- 4H-stannic sulfide [#186]: r2SCAN+rVV10 magnetization M 0.00 μB/atom
- Cu$_3$WO$_6$ [#1]: DFT (r2SCAN) magnetization M 0.00 μB/atom
- BaMnGe$_3$O$_9$ [#188]: r2SCAN+rVV10 magnetization M 0.00 μB/atom
- Li2EuYbH6 [P4/mmm]: DFT (r2SCAN) magnetization M 0.70 μB/atom
- LiRhH$_8$ [#82]: r2SCAN+D4 magnetization M 0.00 μB/atom
- La$_2$Pd$_2$CuAl$_5$ [#72]: DFT (r2SCAN) magnetization M 0.00 μB/atom
- Ti$_2$FeRh$_5$B$_2$ [#127]: DFT (r2SCAN) magnetization M 0.37 μB/atom; vs measured: saturation moment per atom = 0.23 μB (5 K, at 7 T)
- BOF [P3m1]: r2SCAN+D4 magnetization M 0.00 μB/atom